DFT results

compound  system  functional  remark  result
clean ruthenium (0001) surface  reaction AlMe3 → C3H8Al* + H* (by C-H scission; AlMe3 = trimethylaluminium) at a full inhibitor layer of butanethiol (bound by BuSH → C4H9S* + ½ H2; 5.7 per nm²), 1.57 nm² surface unit cell, gas-phase pressure of 10 Pa  transition-state theory on r2SCAN+rVV10  not checked against measurements; a higher saddle may lie on the way; from a constrained structure, not a true saddle; other bonds change too; the inhibitors move aside, over an unknown barrier; the top may be a constrained point on the way into the layer; with estimated vibrations  log10 of the net rate per site in s⁻¹, ignoring competing reactions (150 °C) -27.0; log10 of the net rate per site in s⁻¹, ignoring competing reactions (250 °C) -22.1; log10 of the net rate per site in s⁻¹, ignoring competing reactions (350 °C) -18.7
amorphous Al2O3 film surface with an areal OH density of 7.2/nm²  reaction Mo(CO)6 → Mo(CO)5* + CO at a full inhibitor layer of 1-octanethiol (bound by OctSH + OH* → C8H17S* + H2O; 4.5 per nm²), 1.11 nm² surface unit cell, gas-phase pressure of 10 Pa  transition-state theory on rev-vdW-DF2//r2SCAN+rVV10  not checked against measurements; from a constrained structure, not a true saddle; one patch of a glass that a learned potential made; the final products' energy is unknown; the slab has a lower form; with estimated vibrations  log10 of the net rate per site in s⁻¹, ignoring competing reactions (150 °C) -53.1; log10 of the net rate per site in s⁻¹, ignoring competing reactions (250 °C) -43.0; log10 of the net rate per site in s⁻¹, ignoring competing reactions (350 °C) -36.1
amorphous SiO2 with 4.1 OH per nm², carrying the product of Ru(chd)(CO)3 → Ru(chd)(CO)2* + CO  reaction Ru(chd)(CO)2* + H2 → RuH(CO)2(chd·H)*, 1.45 nm² cell, gas at 10 Pa  transition-state theory on r2SCAN+rVV10  not checked against measurements; one patch of a glass that a learned potential made; the precursor's own reaction is doubtful; the product can fall back, so it assumes a further step that takes 1 s; the slab has a lower form; with estimated vibrations  log10 of the net rate per site in s⁻¹, ignoring competing reactions (150 °C) -14.0; log10 of the net rate per site in s⁻¹, ignoring competing reactions (250 °C) -11.2; log10 of the net rate per site in s⁻¹, ignoring competing reactions (350 °C) -11.1; log10 of the net rate per site in s⁻¹, ignoring competing reactions (450 °C) -11.2
clean tungsten (110) surface  reaction Hf(NEtMe)4 → C12H31HfN4* + H* (by C-H scission; Hf(NEtMe)4 = tetrakis(ethylmethylamido)hafnium) at a full inhibitor layer of ethanol (bound by EtOH → C2H5O* + ½ H2; 6.7 per nm²), 1.48 nm² surface unit cell, gas-phase pressure of 10 Pa  transition-state theory on optB88-vdW//r2SCAN+rVV10  not checked against measurements; an unconfirmed saddle; assumes that the H is carried off; the inhibitors move aside, over an unknown barrier; with estimated vibrations  log10 of the net rate per site in s⁻¹, ignoring competing reactions (150 °C) -26.1; log10 of the net rate per site in s⁻¹, ignoring competing reactions (250 °C) -22.5; log10 of the net rate per site in s⁻¹, ignoring competing reactions (350 °C) -20.0
amorphous HfO2 film surface with an areal OH density of 6.7/nm²  reaction O-H* + HfI4 → O-HfI3* + HI at a full inhibitor layer of ethanol (bound by EtOH + OH* → C2H5O* + H2O; 5.9 per nm²), 1.19 nm² surface unit cell, gas-phase pressure of 10 Pa  transition-state theory on HSE06-D3(BJ)//r2SCAN+rVV10  not checked against measurements; a lower path may exist; an unconfirmed saddle; one patch of a glass that a learned potential made; the separated products may be too high; with estimated vibrations  log10 of the net rate per site in s⁻¹, ignoring competing reactions (150 °C) 3.6; log10 of the net rate per site in s⁻¹, ignoring competing reactions (250 °C) 2.7; log10 of the net rate per site in s⁻¹, ignoring competing reactions (350 °C) 2.0
clean copper (111) surface  reaction AlMe2(OiPr) → AlMe(OiPr)* + Me* (AlMe2(OiPr) = isopropoxodimethylaluminium), 0.88 nm² surface unit cell, gas-phase pressure of 10 Pa  transition-state theory on r2SCAN+rVV10  this method missed its lab check on sticking probabilities; the product can fall back, so it assumes a further step that takes 1 s  log10 of the net rate per site in s⁻¹, ignoring competing reactions (150 °C) -1.2; log10 of the net rate per site in s⁻¹, ignoring competing reactions (250 °C) -1.2; log10 of the net rate per site in s⁻¹, ignoring competing reactions (350 °C) -2.8; log10 of the net rate per site in s⁻¹, ignoring competing reactions (450 °C) -4.4
a-Si3N4 slab terminated by NH2 (4.3 nm⁻²) and NH (4.3 nm⁻²)  reaction [C6H5S]* + MoCl5 → Cl* + [C6H5S]MoCl4 at a full inhibitor layer of benzenethiol (bound by PhSH + NH2* → C6H5S* + NH3; 3.4 per nm²), 1.16 nm² surface unit cell, gas-phase pressure of 10 Pa  transition-state theory on optB88-vdW//r2SCAN+rVV10  not checked against measurements; from a constrained structure, not a true saddle; its edge-sharing tetrahedra may be unusually reactive; one patch of a glass that a learned potential made; the slab has a lower form; with estimated vibrations  log10 of the net rate per site in s⁻¹, ignoring competing reactions (250 °C) -7.5; log10 of the net rate per site in s⁻¹, ignoring competing reactions (400 °C) -6.3; log10 of the net rate per site in s⁻¹, ignoring competing reactions (550 °C) -5.5
bare TiSi2(001) in the C54 phase  reaction C5H13O2Si* → C3H7* + C2H6O2Si* at a full inhibitor layer of trimethoxy(propyl)silane (bound by Si(nPr)(OMe)3 → SiC5H13O2* + CH3O*; 1.3 per nm²), 1.57 nm² supercell  transition-state theory on rev-vdW-DF2//r2SCAN+rVV10  r2SCAN+rVV10 missed its lab check on layers' densities and losses; other bonds change too; the product can fall back, so it assumes a further step that takes 1 s; the products may lie far above their lowest places; the slab has a lower form  log10 of the net rate per site in s⁻¹, ignoring competing reactions (150 °C) -11.6; log10 of the net rate per site in s⁻¹, ignoring competing reactions (250 °C) -9.4; log10 of the net rate per site in s⁻¹, ignoring competing reactions (350 °C) -7.9; log10 of the net rate per site in s⁻¹, ignoring competing reactions (450 °C) -6.8
clean molybdenum (110) surface  reaction [C5H4N]* + Mo(CO)6 → [C5H4N]Mo(CO)5* + CO at a full inhibitor layer of pyridine (bound by pyridine → C5H4N* + ½ H2; 4.6 per nm²), 1.54 nm² surface unit cell, gas-phase pressure of 10 Pa  transition-state theory on optB88-vdW//r2SCAN+rVV10  not checked against measurements; a higher saddle may lie on the way; from a constrained structure, not a true saddle; with estimated vibrations  log10 of the net rate per site in s⁻¹, ignoring competing reactions (150 °C) -40.2; log10 of the net rate per site in s⁻¹, ignoring competing reactions (250 °C) -33.2; log10 of the net rate per site in s⁻¹, ignoring competing reactions (350 °C) -28.4
bare TiN(100)  reaction HfCpCl3 → C5H4Cl3Hf* + H* (by C-H scission, with the H going to the surface's N; HfCpCl3 = trichloro(cyclopentadienyl)hafnium), 1.16 nm² cell, gas at 10 Pa  transition-state theory on optB88-vdW//r2SCAN+rVV10  r2SCAN+rVV10 missed its lab check on sticking probabilities; the product can fall back, so it assumes a further step that takes 1 s; with estimated vibrations  log10 of the net rate per site in s⁻¹, ignoring competing reactions (150 °C) -11.2; log10 of the net rate per site in s⁻¹, ignoring competing reactions (250 °C) -8.9; log10 of the net rate per site in s⁻¹, ignoring competing reactions (350 °C) -7.3; log10 of the net rate per site in s⁻¹, ignoring competing reactions (450 °C) -6.2